- cubic BaTiO3 (space group Pm-3m): PBEsol (remark: doubtful: it includes the strain energy of another functional's geometry) total-energy difference E − E_Amm2 1.11 meV per atom
- NbTaK2O6 (space group #225): LAK (remark: doubtful: it includes the strain energy of another functional's geometry) total-energy difference E − E_Amm2 3.08 meV per atom
- Zr2SrBaO6 (space group #65): SevenNet-0 (machine-learned potential) total-energy difference E − E_Amm2 -4.70 meV per atom
- Pb2SSe (space group P4/mmm): PBE (remark: doubtful: it includes the strain energy of another functional's geometry) total-energy difference E − E_Amm2 -42.19 meV per atom
- CsNbO3 (cesium niobate) (space group #160): PBE total-energy difference E − E_Amm2 73.59 meV per atom
- TiZrSr2O6 (space group #99): PBEsol total-energy difference E − E_Amm2 4.11 meV per atom
- SrZrO3 (space group P4mm): rigid-ion Morse (force field) total-energy difference E − E_Amm2 0.00 meV per atom
- CaSrZr2O6 (space group Cmmm): LDA (remark: doubtful: it includes the strain energy of another functional's geometry) total-energy difference E − E_Amm2 -45.37 meV per atom
- BaTiS3 (barium titanium sulfide) (space group #99): LDA (remark: doubtful) total-energy difference E − E_Amm2 -1.75 meV per atom
- TiHfPb2O6 (space group #99): PBE (remark: doubtful: it includes the strain energy of another functional's geometry) total-energy difference E − E_Amm2 -11.78 meV per atom
- TiSnBa2O6 (space group #225): r²SCAN total-energy difference E − E_Amm2 -2.13 meV per atom
- Zr2PbBaO6 (space group #123): r²SCAN (remark: doubtful: it includes the strain energy of another functional's geometry) total-energy difference E − E_Amm2 20.05 meV per atom
- Pb2ZrTiO6 (PZT 50/50) (space group #99): LDA total-energy difference E − E_Amm2 -10.93 meV per atom
- ordered Si0.5Sn0.5 (space group #225): GFN1-xTB (tight binding) total-energy difference E − E_Amm2 217.2 meV per atom
- Sn2YKO6 (space group #38), space group Cm before optimization: r²SCAN total-energy difference E − E_Amm2 0.00 meV per atom
- Zr2CaBaO6 (space group #44): PBEsol total-energy difference E − E_Amm2 -36.03 meV per atom